Calculated properties

Zr3CuS (Cmcm) was studied in r²SCAN, where its shear modulus equals 42 GPa and its tensile modulus equals 114 GPa.
K2SnTe3 (P-1) was studied in r2SCAN+rVV10, where its compression modulus equals 14 GPa.
Within HSE, tetragonal Ga2GeSe (I-42d) is found to have a total magnetic moment per atom of 0.00 μ_B/atom.
Within DD-r2SCANH with spin-orbit coupling, orthorhombic copper zinc indium sulfide (CuZn3InS5) (C2221) is found to have an Eg^dir − Eg (DD-r2SCANH) of 0.00 eV.
Within r²SCAN, monoclinic lithium calcium germanide (LiCa2Ge2) (C2/m) is found to have a formation enthalpy of -0.64 eV per atom.
Within r²SCAN, orthorhombic titanium tin antimonide (TiSnSb) (Fddd) is found to have a shear modulus of 54 GPa and a tensile modulus of 134 GPa.
Tb32BePo31 (Pm-3m) was studied in r2SCAN+rVV10 (remark: 4f moments left out), where its total magnetic moment per atom equals 0.00 μ_B/atom.
Sr3Hf2O7 (Ccce) was studied in r²SCAN, where its atomic volume equals 14.6 Å³/atom.
Within r2SCAN+rVV10, the (102) surface of tetragonal ordered CdTe0.25Se0.25S0.5 (I-42m) is found to have a valence band maximum below the vacuum level of 5.93 eV.
Within r2SCAN, against HSE06's band edges, Si on As's site in Mg2Si2As3P (C2) is found to have an acceptor charge transition level referenced to the VBM of 0.93 eV, a trap depth of the deepest defect level, relative to the nearest band edge of 0.90 eV, a photon energy ħω_max at the maximum of the defect emission band of 0.72 eV and a classical energy barrier to non-radiative capture at the defect of 0.62 eV.
When GaCr2C (MAX phase, P63/mmc) is measured, the bulk modulus is 188 GPa. Within r²SCAN, GaCr2C MAX phase (spin polarization neglected) is found to have a compression modulus of 205 GPa.
Within GW (G0W0 from r2SCAN), ilmenite-type LiAsO3 (R-3) (start: r²SCAN) is found to have a calculated bandgap energy of 6.88 eV.